Computed values

Q: What does DFT-PBEsol give for nickel-site lithium (site 2 of 3) in Mn2IrNi3Ga2 [P-4m2] (on 1 of 12 sublattice sites)?
A: The density of states within about 0.4 eV of the Fermi level is 0.567 states/eV per atom, the spin polarisation near the Fermi level is 16.00 %, the net spin moment of the cell is 31.15 μB and the largest spin moment on one atom is 3.288 μB.

Q: What does PBE0 give for a neutral Se-on-S antisite (site 2 of 2) in Pb6S3Se2Te [P-3m1] (36-atom cell)?
A: The computed widest gap near the Fermi level is 1.411 eV and the computed gap between filled and empty levels is 1.411 eV.